Computed values

initially bare amorphous InGaZnO4, then modified (added HF: 3.4 per nm²), recoil ejection of F from the surface, kick along the outward normal to the F atom, which has 1 F-In bond to the surface and lies 0.90 Å below the highest atom, 1.16 nm² cell at 0 K, one trajectory after a recoil of 6.529 eV by r²SCAN molecular dynamics (remark: the fragment may still share charge with the slab where its flight was stopped; a learned potential made the glass) -> maximum restoring force on the F atom 2.33 eV/Å, displacement of F along the outward surface normal at the maximum restoring force 0.89 Å, zenith angle of the direction of travel as the ejected F clears the surface 30 deg, lateral KE of the ejected F as it comes clear 0.46 eV, slab KE as F clears the surface 0.42 eV, max atomic displacement (slab atoms, at the time of F escape) 0.79 Å
H/Si(110) (initially one H atop each surface Si) with 2.4 × 10¹⁴ cm⁻² of the H replaced by F, recoil ejection of F from the surface, outward normal impulse on an outermost fluorine atom bound to 1 surface silicon atom, recoil energy 7.028 eV, one trajectory in a 1.25 nm² simulation cell at 0 K by r²SCAN molecular dynamics -> maximum restoring force on the F atom 3.57 eV/Å, displacement of F along the outward surface normal at the maximum restoring force 0.54 Å, zenith angle of the direction of travel as the ejected F clears the surface 27 deg, lateral KE of the ejected F as it comes clear 0.20 eV, slab KE as F clears the surface 0.33 eV, max atomic displacement (slab atoms, at the time of F escape) 0.51 Å